DFT results

Au3Na4 (Cmmm, no. 65) | PBEsol | cell volume per atom 20 Å³ per atom